crystal	system	method	remark	increase in potential energy at t = 14.8 fs [eV]	increase in potential energy at t = 31.3 fs [eV]	increase in potential energy at t = 47.8 fs [eV]	increase in potential energy at t = 65.8 fs [eV]	increase in potential energy at t = 88.3 fs [eV]	increase in potential energy at t = 115.3 fs [eV]
hydroxylated monoclinic HfO2(001), with 7.6 bridging OH per nm², then modified (OH replaced by Br: 0.9 per nm²)	recoil ejection of HfBr from the surface, single trajectory, recoil energy 17.0 eV, whole HfBr group kicked along the outward surface normal, 6 Hf–O bonds to the surface, group's Hf atom 2.44 Å below the topmost atom, 1.06 nm² cell, 0 K	r²SCAN molecular dynamics	may be off, as the trajectory didn't conserve energy well	1.57	3.11	4.33	5.95	7.69	8.76